1. SnBiSbTe4, two-dimensional (2D) nanosheet: PET-OMat-S (machine-learned potential) formation energy from the elements -0.22 eV per atom
2. ordered Sn0.25Si0.75O2 (space group Immm): DFT-PBE calculated largest E_g near the Fermi energy 3.247 eV, calculated HOMO-LUMO gap 3.247 eV
3. CaMgTe4 (space group P21/c): DFT (r2SCAN) volume 32.7 Å^3/atom
4. Sc2AlInN4 (space group Pmm2): PET-OMAD-S (machine-learned potential) formation energy from the elements -1.24 eV per atom